Simulation summary

The reaction O-H* + HfCp(NMe2)3 → O-Hf(C5H5)(NMe2)2* + HNMe2 (HfCp(NMe2)3 = (cyclopentadienyl)tris(dimethylamido)hafnium) at a full inhibitor layer of bis(dimethylamino)dimethylsilane (bound by SiMe2(NMe2)2 + H* → SiC4H12N* + C2H7N; 2.1 per nm²) on a-SiO₂ with an OH site density of 4.1 sites/nm² (1.45 nm² supercell, gas pressure 10 Pa) was studied in transition-state theory on ωB97M-V//r2SCAN+rVV10 (remark: not checked against measurements; an unconfirmed saddle; one patch of a glass that a learned potential made; the slab has a lower form; with estimated vibrations), where its Arrhenius activation energy of the reaction from the adsorbed state at 250 °C equals 0.52 eV, its log10 of the rate constant from the adsorbed state in s⁻¹ at 250 °C equals 4.8 and its log10 γ (γ = reaction probability per collision) at 250 °C equals -6.4.
The reaction N-H* + Hf(NMe2)4 → N-Hf(NMe2)3* + HNMe2 (Hf(NMe2)4 = tetrakis(dimethylamido)hafnium) at a full inhibitor layer of butanoic acid (bound by nPrCOOH + NH2* → C4H7O2* + NH3; 4.3 per nm²), less one molecule per cell, on amorphous Si₃N₄ with 4.3 NH₂ and 4.3 NH per 100 Å² of surface (1.16 nm² supercell, gas pressure 10 Pa) was studied in transition-state theory on HSE06-D3(BJ)//r2SCAN+rVV10 (remark: not checked against measurements; an unconfirmed saddle; its edge-sharing tetrahedra may be unusually reactive; one patch of a glass that a learned potential made; the slab has a lower form; with estimated vibrations), where its Arrhenius activation energy of the reaction from the adsorbed state at 250 °C equals 2.12 eV, its log10 of the rate constant from the adsorbed state in s⁻¹ at 250 °C equals -11.8, its log10 k_r (reverse reaction, k_r in s⁻¹) at 250 °C equals 12.5 and its log10 γ (γ = reaction probability per collision) at 250 °C equals -24.9.